First-principles data

r²SCAN run on Mg2Ge2As3P (C2, #5) finished: splitting between the lowest and next conduction bands at the conduction band minimum = 0.17 eV, minimum splitting between the top two valence bands near the VBM = 0.15 eV, lowest hole effective mass in any crystal direction = 0.26 m_0, hole effective mass in the heaviest direction = 0.57 m_0, energy separation between the VBM and the opposite-spin valence band edge = 0.00 eV, energy separation between the highest and second-highest valence bands at the VBM k-point = 0.22 eV
r²SCAN+rVV10 run on MgSb2Te4 (R-3m) finished: splitting between the lowest and next conduction bands at the conduction band minimum = 0.40 eV, minimum splitting between the top two valence bands near the VBM = 0.76 eV, lowest hole effective mass in any crystal direction = 0.41 m_0, hole effective mass in the heaviest direction = 0.46 m_0, energy separation between the VBM and the opposite-spin valence band edge = 0.00 eV, energy separation between the highest and second-highest valence bands at the VBM k-point = 1.09 eV
r²SCAN+rVV10 run on Cs2NaAsBr6 (Fm-3m, #225) finished: splitting between the lowest and next conduction bands at the conduction band minimum = 1.28 eV, minimum splitting between the top two valence bands near the VBM = 0.21 eV, lowest hole effective mass in any crystal direction = 2.21 m_0, hole effective mass in the heaviest direction = 2.21 m_0, energy separation between the VBM and the opposite-spin valence band edge = 0.00 eV, energy separation between the highest and second-highest valence bands at the VBM k-point = 0.60 eV
r²SCAN+rVV10 run on InGaSe3 (P6_1, #169) finished: splitting between the lowest and next conduction bands at the conduction band minimum = 0.41 eV, minimum splitting between the top two valence bands near the VBM = 0.00 eV, lowest hole effective mass in any crystal direction = 1.32 m_0, hole effective mass in the heaviest direction = 3.16 m_0, energy separation between the VBM and the opposite-spin valence band edge = 0.00 eV, energy separation between the highest and second-highest valence bands at the VBM k-point = 0.11 eV
r²SCAN+rVV10 run on TiSn2O4 (P4_2/mbc, #135) finished: splitting between the lowest and next conduction bands at the conduction band minimum = 0.15 eV, minimum splitting between the top two valence bands near the VBM = 0.00 eV, lowest hole effective mass in any crystal direction = 1.00 m_0, hole effective mass in the heaviest direction = 1.58 m_0, energy separation between the VBM and the opposite-spin valence band edge = 0.00 eV, energy separation between the highest and second-highest valence bands at the VBM k-point = 0.28 eV
r²SCAN run on YMoN3 (C2/c) finished: splitting between the lowest and next conduction bands at the conduction band minimum = 0.24 eV, minimum splitting between the top two valence bands near the VBM = 0.13 eV, lowest hole effective mass in any crystal direction = 0.54 m_0, hole effective mass in the heaviest direction = 2.70 m_0, energy separation between the VBM and the opposite-spin valence band edge = 0.00 eV, energy separation between the highest and second-highest valence bands at the VBM k-point = 0.26 eV
r²SCAN+rVV10 run on Sr4As2O (I4/mmm) finished: splitting between the lowest and next conduction bands at the conduction band minimum = 0.67 eV, minimum splitting between the top two valence bands near the VBM = 0.00 eV, lowest hole effective mass in any crystal direction = 0.96 m_0, hole effective mass in the heaviest direction = 1.08 m_0, energy separation between the VBM and the opposite-spin valence band edge = 0.00 eV, energy separation between the highest and second-highest valence bands at the VBM k-point = 0.02 eV
r²SCAN+rVV10 run on ScInF6 (R-3, #148) finished: splitting between the lowest and next conduction bands at the conduction band minimum = 1.15 eV, minimum splitting between the top two valence bands near the VBM = 0.00 eV, lowest hole effective mass in any crystal direction = 9.46 m_0, hole effective mass in the heaviest direction = 10.84 m_0, energy separation between the VBM and the opposite-spin valence band edge = 0.00 eV, energy separation between the highest and second-highest valence bands at the VBM k-point = 0.07 eV